Computed values

compound & system & functional & remark & result \\
\hline
bare cubic-phase TaN(100) with a distortion & reaction [C4H9O3P]H* + MoCl5 → [C4H9O3P]MoCl4* + HCl at a full inhibitor layer of butylphosphonic acid (bound by BuPO3H2 → PC4H10O3* + ½ H2; 5.2 per nm²), 1.54 nm² of surface per supercell & optB88-vdW//r²SCAN+rVV10 & not checked against measurements; the ideal slab's distortion is peculiar to this cell & transition-state energy (relative to the separated reactants) 0.93 eV; reaction energy (from the separated reactants to the adsorbed products) 0.92 eV; reaction energy (from the separated reactants to the separated products) 0.09 eV \\
dried a-SiO$_{2}$ substrate with strained Si exposed at the surface and free OH at 1.4 groups/nm² & reaction [C4H9S]* + Ru(tmm)(CO)3 → [C4H9S]Ru(tmm)(CO)2* + CO (Ru(tmm)(CO)3 = tricarbonyl(trimethylenemethane)ruthenium) at a full inhibitor layer of butanethiol (bound by BuSH → C4H9S* + H*; 0.7 per nm²), 1.45 nm² of surface per supercell & r²SCAN+rVV10 & not checked against measurements; an unconfirmed saddle; one patch of a glass that a learned potential made; the slab has a lower form & transition-state energy (relative to the separated reactants) 1.13 eV \\
amorphous HfO$_{2}$ with 6.7 OH per 100 Å² of surface & reaction [C4H7O2]* + HfCl4 → Cl* + [C4H7O2]HfCl3* at a full inhibitor layer of butanoic acid (bound by nPrCOOH + OH* → C4H7O2* + H2O; 5.0 per nm²), 1.19 nm² of surface per supercell & optB88-vdW//r²SCAN+rVV10 & not checked against measurements; a higher saddle may lie on the way; an unconfirmed saddle; one patch of a glass that a learned potential made & transition-state energy (relative to the separated reactants) 0.07 eV; activation barrier (from the adsorbed state) 0.70 eV \\
amorphous Al$_{2}$O$_{3}$ with 7.2 OH per 100 Å² of surface & reaction [C6H5N]H* + ZnEt2 → [C6H5N]ZnEt* + C2H6 (ZnEt2 = diethylzinc) at a full inhibitor layer of aniline (bound by aniline + OH* → C6H6N* + H2O; 4.5 per nm²), less one molecule per cell,, 1.11 nm² of surface per supercell & ωB97M-V//r²SCAN+rVV10 & not checked against measurements; an unconfirmed saddle; one patch of a glass that a learned potential made; the slab has a lower form & transition-state energy (relative to the separated reactants) 0.83 eV \\
Cu(111) (clean surface) & reaction RuCpEt(CO)2 → Ru(C5H5)Et(CO)* + CO* (RuCpEt(CO)2 = dicarbonyl(cyclopentadienyl)(ethyl)ruthenium) at a full inhibitor layer of butanethiol (bound by BuSH → C4H9S* + ½ H2; 6.1 per nm²), less one molecule per cell,, 1.48 nm² of surface per supercell & r²SCAN+rVV10 & not checked against measurements & transition-state energy (relative to the separated reactants) 2.20 eV; activation barrier (from the adsorbed state) 2.73 eV; shift of the transition-state energy by the inhibitor (inhibited less uninhibited surface, each at its best site) 2.92 eV; reaction energy (from the separated reactants to the adsorbed products) 2.05 eV \\
(0001) facet of wurtzite-type ZnO bearing 5.6 bridging hydroxyl (OH) groups per square nanometer & reaction O-[C3H9Si]* + Ru(EtCp)2 → O-Ru(EtCp)* + [C3H9Si]EtCp (Ru(EtCp)2 = bis(ethylcyclopentadienyl)ruthenium) at a full inhibitor layer of (dimethylamino)trimethylsilane (bound by SiMe3(NMe2) + H* → SiC3H9* + C2H7N; 2.8 per nm²), 1.44 nm² of surface per supercell & HSE06-D3(BJ)//r²SCAN+rVV10 & not checked against measurements; from a constrained structure, not a true saddle; the polar slab has an unscreened field & transition-state energy (relative to the separated reactants) 5.85 eV; activation barrier (from the adsorbed state) 6.40 eV \\
CoSi$_{2}$(111) (bare, Si-Co-Si termination) & reaction [C6H5N]H* + HfCl4 → [C6H5N]HfCl3* + HCl at a full inhibitor layer of aniline (bound by aniline → C6H6N* + H*; 3.6 per nm²), 1.10 nm² of surface per supercell & optB88-vdW//r²SCAN+rVV10 & not checked against measurements; from a constrained structure, not a true saddle; the true top may be higher & transition-state energy (relative to the separated reactants) 0.83 eV; activation barrier (from the adsorbed state) 1.57 eV \\
N-MoO$_{2}$Br* on AlN(0001) (surface Al terminated by 75% NH$_{2}$ and 25% NH$_{3}$), formed by reaction of MoO$_{2}$Br$_{2}$ with N-H* and elimination of HBr & reaction MoO2Br* + H2 → MoHOBr(OH)*, 1.00 nm² of surface per supercell & optB88-vdW//r²SCAN+rVV10 & not checked against measurements; the polar slab has an unscreened field; the precursor's own reaction is doubtful; the reference surface relaxed to a lower form & transition-state energy (relative to the separated reactants) 1.53 eV; reaction energy (from the separated reactants to the adsorbed products) 0.85 eV \\
W(110) (clean surface) & reaction [C3H4F3S]* + MoCl5 → Cl* + [C3H4F3S]MoCl4 at a full inhibitor layer of CF3C2H4SH (bound by CF3C2H4SH → C3H4SF3* + ½ H2; 6.1 per nm²), 1.48 nm² of surface per supercell & optB88-vdW//r²SCAN+rVV10 & not checked against measurements; the top may be a constrained point on the way into the layer & transition-state energy (relative to the separated reactants) 5.80 eV \\
Mo(110) (clean surface) & reaction MoF6 → MoF4* + F* + F* at a full inhibitor layer of ethanol (bound by EtOH → C2H5O* + ½ H2; 5.9 per nm²), less one molecule per cell,, 1.54 nm² of surface per supercell & r²SCAN+rVV10 & not checked against measurements; the inhibitors move aside, over an unknown barrier; the reference layer relaxed to a lower form & transition-state energy (relative to the separated reactants) -3.33 eV; activation barrier (from the adsorbed state) 0.81 eV; reaction energy (from the separated reactants to the adsorbed products) -4.37 eV \\
amorphous RuO$_{2}$ film on Ru(0001) bearing 3.8 OH/nm² (model of the native oxide on Ru) & reaction Ru(chd)(CO)3 → RuC9H8O3* (in which its C bonds to the surface's O; Ru(chd)(CO)3 = tricarbonyl(1,3-cyclohexadiene)ruthenium), 1.57 nm² of surface per supercell & RPBE//r²SCAN+rVV10 & r2SCAN+rVV10 missed its lab check on barriers; its electronic state is in doubt; one patch of a glass that a learned potential made & transition-state energy (relative to the separated reactants) 1.06 eV \\
bare Ru(0001) & reaction Ru(tmm)(CO)3 → Ru(tmm)(CO)2* + CO* (Ru(tmm)(CO)3 = tricarbonyl(trimethylenemethane)ruthenium) at a full inhibitor layer of octylphosphonic acid (bound by OctPO3H2 → PC8H18O3* + ½ H2; 5.7 per nm²), less one molecule per cell,, 1.57 nm² cell & rev-vdW-DF2//r²SCAN+rVV10 & not checked against measurements; from a constrained structure, not a true saddle; the inhibitors move aside, over an unknown barrier; the reference layer relaxed to a lower form & transition-state energy (relative to the separated reactants) 4.73 eV; activation barrier (from the adsorbed state) 5.28 eV; shift of the transition-state energy by the inhibitor (inhibited less uninhibited surface, each at its best site) 8.07 eV \\